DFT results

Calculations on interstitial oxygen in 4H-SiC [P6_3mc, hexagonal] (4H polytype, charge +1, spin 1/2, about Cs symmetry, nucleus: C with 4 Si at 1.87 to 1.90 Å, 3.01 Å from the atom with the most spin, mean of 2 alike) with DFT-HSE06 yield an A_iso(¹³C) of 15.6 MHz, a ¹³C anisotropic hyperfine parameter b (A∥ = a + 2b) of 2.72 MHz, a net unpaired spin inside the atomic Voronoi polyhedron of 0.023 electrons, a s-projected spin magnetization within the atom's PAW sphere of 0.003 electrons and a net p-electron spin within the atom's projector augmented-wave sphere of 0.013 electrons.